delafossite LaCuO$_2$, +3% [11$\bar{2}$0] uniaxial strain | DFT-HSE06 | lowest zone-centre optic mode frequency (negative when imaginary): 111.1 cm^-1